{"formula": "RhCo3Ru2", "sg": "Pmm2, #25", "xc": "WC", "electronic density of states near the Fermi level (within about 0.2 eV) [states/eV per atom]": 1.458, "near-EF spin polarization [%]": -23.03, "maximum local spin moment [Bohr magnetons]": 1.619}
{"formula": "PtRu3", "sg": "Imm2, #44", "case": "under +1.5% shear between [100] and [010]", "xc": "r²SCAN+SOC", "electronic density of states near the Fermi level (within about 0.2 eV) [states/eV per atom]": 1.041, "average band velocity magnitude at EF [10⁵ m/s]": 3.861}